Na2Ni3(PO4)2(OH)2 (C2/m): theory against experiment

Néel temperature: calculated: r²SCAN+U 20 K | measured: 33.4 K